Task: estimate the DD-r2SCAN result for Sn on Hf's site next to a vacancy of O in monoclinic HfO2 in P21/c (on the O site with 3 Hf neighbours at a mean 2.08 Å, net spin 0 μB at charge +2 and 1 μB at charge +1, in a metastable form at charge +2) (remark: one charge is never the lowest (negative U); such values missed their lab check).
Answer: PL FWHM (0 K, electron capture, initial charge +2) 0.54 eV

Task: estimate the DD-r2SCAN result for a complex of a hydrogen interstitial defect and an oxygen interstitial defect in beta-silicon nitride in P6₃/m, No. 176 (N↑ − N↓ equivalent to 1 μB at q = 0 and 0 μB at q = -1, higher-lying local minimum at q = -1) (remark: one charge is never the lowest (negative U); such values missed their lab check).
Answer: PL FWHM (0 K, electron capture, initial charge 0) 0.50 eV